Computed values

1. diamond cubic Si (No. 227), Al–N defect pair ($\mathrm{Al_{Si}}$–$\mathrm{N_{Si}}$), charge -1, spin 1/2, about Cs symmetry, nucleus: Si with 4 Si at 2.33 to 2.35 Å, 2.33 Å from the atom with the most spin: DD-PBE0 on HSE06 geometries net spin within the atom's Voronoi cell 0.026 electrons
2. baddeleyite-type HfO$_2$, C–vacancy defect pair ($\mathrm{C_{O}}$–$\mathrm{V_{O}}$), charge +1, spin 1/2, on the O site with 4 Hf at a mean 2.20 Å and the O site with 3 Hf at a mean 2.08 Å, about C1 symmetry, nucleus: O with 4 Hf at 2.13 to 2.31 Å, 2.65 Å from the atom with the most spin: r2SCAN on HSE06 geometries (remark: this charge is never the stable one) net spin within the atom's Voronoi cell 0.070 electrons
3. 4H-SiC (No. 186), Cl–vacancy defect pair ($\mathrm{Cl_{C}}$–$\mathrm{V_{Si}}$), 4H polytype, charge 0, spin 1/2, on the hexagonal site of C and the quasi-cubic site of Si, about C1 symmetry, nucleus: C with 4 Si at 1.87 to 1.90 Å, 2.93 Å from the atom with the most spin: r2SCAN on HSE06 geometries net spin within the atom's Voronoi cell 0.029 electrons